[PET-OMat-S (machine-learned potential)] CdZn6Se3Te4 (No. 160): formation energy per atom = -0.53 eV atom⁻¹
[PBE] Ru4C3Si (No. 146): density of states within about 0.2 eV of the Fermi energy = 0.534 states/eV per atom